Computed values

| Crystal | Space group | Functional | Remark | Frequency of the q = 0 transverse optical mode [cm^-1] | measured |
|---|---|---|---|---|---|
| cubic YbTe (ytterbium(II) telluride) | #225 | revPBE | - | 103 | zone-centre TO phonon = 98 cm⁻¹ (IR) |
| 2H-tungsten(IV) selenide | - | LDA | the highest polar mode's | 308 | - |
| β-carborundum | - | PET-MAD, harmonic, on a structure that the potential relaxed and DFT didn't | - | 755 | zone-centre TO phonon = 793 cm⁻¹ (3C (zincblende), inelastic X-ray scattering) |
| wurtzite zinc monoxide | - | PBE+D3 | the highest polar mode's | 382 | zone-centre TO phonon = 407 cm⁻¹ (wurtzite, Raman scattering) |
| rock-salt EuSe | Fm-3m | revPBE+D3 | - | 151 | zone-centre TO phonon = 127.8 cm⁻¹ (cubic, 300 K, IR measurement) |
| rock-salt lithium bromide | - | optB86b-vdW | - | 175 | zone-centre TO phonon = 170.9 cm⁻¹ (300 K) |
| rock-salt NaBr | Fm-3m | RPBE | - | 104 | zone-centre TO phonon = 133 cm⁻¹ (rock-salt) |
| hexagonal BaMnO3 (barium manganese trioxide) | #186 | r2SCAN+D3 | the highest polar mode's | 616 | - |
| tetragonal CaWO4 (calcium wolframate) | #88 | revPBE+D3 | the highest polar mode's | 775 | - |
| cubic perovskite barium zirconium oxide | - | RPBE | the highest polar mode's | 447 | - |
| zinc-blende InAs | F-43m | revPBE+D3 | - | 213 | zone-centre TO phonon = 218 cm⁻¹ (300 K, Raman) |
| fluorite CdF2 | Fm-3m | PBE | - | 193 | zone-centre TO phonon = 200 cm⁻¹ (fluorite, far-IR reflectance) |